First-principles data

According to HSE06, Zr on In's site next to interstitial F in bixbyite In2O3 [Ia-3] (charge +1, spin 1/2, on the In site with 6 O at a mean 2.19 Å, about C1 symmetry, nucleus: In with 6 O at 2.11 to 2.24 Å, 4.62 Å from the atom with the most spin) (remark: a lower, rearranged state exists; the isotropic part lacks core polarization) has a smallest-magnitude principal value of the ¹¹⁵In hyperfine tensor of -24.4 MHz, a ¹¹⁵In A-tensor principal component (middle in magnitude) of -28.1 MHz and a principal ¹¹⁵In hyperfine coupling constant of largest magnitude of -28.4 MHz.